Calculated properties

We ran rigid-ion Morse (force field) on Mg2ZnO3 (Cmc21, #36) and found that its E_mix (ref. ZnO and MgO, both P63mc) is -0.935 meV per atom.